DFT results

HSE06 predicts that a neutral N vacancy defect in RbC₂N₂I₃ in No. 59 (32-atom cell) (remark: doubtful: differences from other cells or methods may come from unequal k-meshes, smearings or other settings) has a largest atomic spin magnetic moment of 0.463 μ_B.
OFR2 gives Cu₈GaGe₂ in No. 71 a density of states within about 0.4 eV of the Fermi energy of 0.278 states/eV per atom.
r²SCAN predicts that an AuInTe₂(100) slab in No. 4 (20.5 Å film) has a conduction band minimum below the vacuum level of 4.68 eV.
r²SCAN gives Mg2Cd3HgS6 in Cm an a of 15.16 Å, a lattice parameter b of 4.122 Å and a c lattice constant of 9.774 Å.
r²SCAN+SOC gives the (100) surface of TaTi2Si3 in P2/m (5.6 Å film) a theoretical energy gap of 0.00 eV.
HSE06+D3 gives a sheet of Pb2CdI6 in P-31m (1 layer) a conduction band minimum below the vacuum level of 3.46 eV.
HSE06 predicts that a MnFeNiGa(110) slab in No. 216 (8.0 Å film) has a net magnetization of 1.75 Bohr magnetons per atom.
HSE06 predicts that EuIr₂Si₂ in No. 139 (remark: doubtful: it includes the strain energy of another functional's geometry) has a formation energy of -1.04 eV per atom.
PBEsol predicts that a ScCr₆Ge₆(10-11) slab in No. 191 (11.5 Å film) (remark: doubtful: the cells may be in different spin or electronic states, so their differences needn't come from the stated change) has a work function of 4.62 eV.
HSE06 predicts that a neutral Cu-on-La antisite defect in LaCu₂GaSn in No. 129 (30-atom cell) has a density of states within about 0.4 eV of the Fermi energy of 0.350 states/eV per atom.
r²SCAN+D3(BJ) gives a neutral Nb-on-Ta antisite (site 2 of 4) in Ta4NbWP6 in Imm2 (36-atom cell, from the pure elements) a formation energy E_f of -0.17 eV.
r²SCAN+rVV10 predicts that a neutral Tl-on-Zn antisite defect in LiTlZnSe₂ in No. 12 (30-atom cell) has a net μ_spin per cell of 0.914 μ_B and a largest atomic spin magnetic moment of 0.146 μ_B.
HSE06 gives a Pd₄Si(100) slab in No. 125 (11.0 Å film) a density of states within about 0.2 eV of the Fermi energy of 0.291 states/eV per atom.
optB88-vdW gives Ca₂LaNbO₆ in No. 146 a theoretical maximum gap around the Fermi energy of 3.836 eV and a theoretical gap between the highest occupied and lowest unoccupied levels of 3.836 eV.
PBEsol gives Pb replacing As (site 2 of 2) in a sheet of As₂S₂Se (1 in 8) (remark: doubtful) a work function of 5.67 eV.
PBEsol predicts that a Ti₂MnFe(110) slab in No. 123 (6.2 Å film) has a density of states within about 0.2 eV of the Fermi energy of 1.095 states/eV per atom, a spin polarization near E_F of -41.17 % and a largest atomic spin magnetic moment of 2.123 μ_B.
r²SCAN gives Zr replacing Y (site 1 of 2) in Y₃Sc₄N₇ in No. 166 (1 in 9) a ΔE_sub of -0.74 eV.
PBEsol predicts that a BaTiBi₃(10-10) slab in No. 194 (6.5 Å film) has a theoretical energy gap of 0.00 eV.
PBEsol predicts that Nb₁₂Ga₆BC₅ in No. 162 has a formation energy of -0.62 eV per atom.
HSE06 predicts that the (10-10) surface of VMoSi in P-62m (23.0 Å film) (remark: doubtful: it includes the strain energy of another functional's geometry) has a surface formation energy of 2.64 J m⁻².
HSE06 gives Hf7ZrSi2C4 in Cm a theoretical energy gap of 0.00 eV.
In experiments on bulk Rb (phase not stated), the band gap is 0 eV (a metal, no gap). HSE06 gives the (001) surface of Rb (elemental rubidium) in No. 139 (10.7 Å film) a theoretical energy gap of 0.00 eV.
HSE06+D3(BJ) gives a two-dimensional crystal of Sn₃Pt₂S₁₀ in No. 12 (1 layer) a theoretical energy gap of 2.59 eV.
PBEsol predicts that Ba₂SH₂ in No. 164 has a direction-averaged hole mass m_h (harmonic mean) of 0.651 m_0, a G_H of 19.94 GPa, an isotropic Young's modulus in the Voigt–Reuss–Hill (VRH) scheme of 50.74 GPa, an elastic stiffness constant C11 of 62.35 GPa and an elastic stiffness constant C12 of 21.98 GPa.
PET-OMAD-S (machine-learned potential) predicts that W₃Au in No. 223 has a volume per atom of 15.8 Å³ per atom.
r²SCAN gives K2AlF6 in P-3m1 (remark: doubtful: a missing or small moment may come from starting with too little spin, or none) a density of states within about 0.2 eV of the Fermi energy of 1.424 states/eV per atom.
PBEsol predicts that a Zr₂VN₂(001) slab in No. 12 (11.0 Å film) has a density of states within about 0.2 eV of the Fermi energy of 0.638 states/eV per atom and a spin polarization near E_F of 32.32 %.
TASK predicts that a BiSO₃F(110) slab in No. 11 (7.6 Å film) has a theoretical energy gap of 4.52 eV.
r²SCAN predicts that a VPt₃(311) slab in No. 221 (4.7 Å film) has a net magnetization of 0.34 Bohr magnetons per atom.
r²SCAN predicts that Ti₆NbBi in No. 38 has an a of 4.541 Å, a lattice parameter b of 6.724 Å, a c lattice constant of 9.475 Å, a D_calc of 6.763 g/cm³, a ⟨d_NN⟩ of 2.753 Å and a mean Ti–neighbor distance (10 nearest neighbors) of 2.909 Å.
HSE06 predicts that a film with its surfaces parallel to the (11-20) planes of NbInS₂ (about 8 Å thick, with V for the outermost Nb) has a theoretical energy gap of 0.00 eV.
PBEsol predicts that a Pd₈AuSn₂(110) slab in No. 12 (7.8 Å film) has a density of states within about 0.2 eV of the Fermi energy of 0.512 states/eV per atom.